First-principles data

When the gas-phase addition pathway from CrO2Cl2 + SiH2Cl2 to CrO(SiH2ClO)Cl3 is calculated with CCSD(T)//ωB97X-D3(BJ) (remark: not checked against measurements), the reaction enthalpy at 298 K is 81.9 kJ/mol.

We ran ωB97M-V//ωB97X-D3(BJ) on the gas-phase abstraction Cu(dmap)2 + OH → Cu(CH3N(CH2)CH2CH(CH3)O)(dmap) + H2O (dmap: 1-dimethylamino-2-propoxide) (remark: this method missed its lab check on transition metals' reaction enthalpies) and found that its reaction enthalpy at 298 K is -156.3 kJ/mol, its Gibbs energy of reaction at 100 °C and 1 bar is -157.5 kJ/mol, its Gibbs energy of reaction at 200 °C and 1 bar is -157.6 kJ/mol, its Gibbs energy of reaction at 300 °C and 1 bar is -157.6 kJ/mol and its Gibbs energy of reaction at 400 °C and 1 bar is -157.5 kJ/mol.

We ran PBE0-D3(BJ)//ωB97X-D3(BJ) on the gas-phase conversion of ZrCl4 to ZrBrCl3 via protonolysis by HBr with release of HCl (remark: the same calculation in ωB97M-V missed its lab check on transition metals' reaction enthalpies) and found that its reaction enthalpy at 298 K is -0.4 kJ/mol.

When the gas-phase addition pathway from RuO4 + GeH4 to RuO2(GeH3O)(OH) is calculated with PBE0-D3(BJ)//ωB97X-D3(BJ) (remark: not checked against measurements), the reaction enthalpy at 298 K is -251.5 kJ/mol.